Calculated properties

| Formula | Symmetry | System | Theory | Remark | Result |
|---|---|---|---|---|---|
| antipolar orthorhombic (Pbca) ZrO2 with Sr on 3.12% of the cation sites and compensating vacancies on 1.56% of the O sites | - | stress-free, one quasi-random Zr31SrO63 cell | DFT (PBEsol) | not checked against measurements | energy relative to the polar Pca21 phase -10.6 meV per formula unit |
| rutile (TiO2) | - | Ca at the Ti position | DD-RSH-CAM | - | distance from the Ca atom to its nearest neighbour, O (charge 0) 2.11 Å; displacement of the Ca atom from the lattice site (charge 0) 0.37 Å; distance from the Ca atom to its nearest neighbour, O (charge -1) 2.18 Å; displacement of the Ca atom from the lattice site (charge -1) 0.07 Å; distance from the Ca atom to its nearest neighbour, O (charge -2) 2.19 Å; displacement of the Ca atom from the lattice site (charge -2) 0.01 Å |
| α-Al2O3 | R-3c, rhombohedral | Sb at the Al position, charge -1, spin 1/2, about C3 symmetry, nucleus: Al with 6 O at 1.85 to 2.00 Å, 4.63 Å from the atom with the most spin, mean of 3 alike | r2SCAN on HSE06 geometries | - | quadrupole coupling eQVzz/h of ²⁷Al 2.53 MHz; net spin on the atom (in its Voronoi cell) 0.002 electrons |
| MoHCp adsorbed on Mo/Si-terminated tetragonal MoSi2(110) | - | - | rev-vdW-DF2 | - | net Bader charge on the adsorbate -0.25 e; work function change on adsorption (one adsorbate per 1.25 nm²) -0.47 eV; highest harmonic wavenumber of the adsorbate 3148 cm-1 |